Simulation summary

hexagonal WSi2 (space group P6222) was studied in PBE, where its energy relative to the MoSi$_2$-type phase equals 67.35 meV atom⁻¹.